Within PBEsol, a (001)-oriented film of CaCl₂ (around 10 angstroms thick, outermost calcium swapped out for strontium) is found to have an ionization energy of 6.23 eV. A two-dimensional crystal of 4H-SnS₂ (2 ML) was studied in PBE+D3, where its ionization energy equals 6.76 eV. Experiment gives SnS2 (P-3m1) an ionisation energy of 6.54 eV.